Simulation summary

When an O atom (bonded to 1 In, 1 Ga and 2 Zn at 1.89 to 2.30 Å) in amorphous InGaZnO4 (defect-free, quenched sample 3) is calculated with r2SCAN with semicore states (remark: such values missed their lab check; a learned potential made the glass), the quadrupole coupling C_Q of ¹⁷O is 3.03 MHz.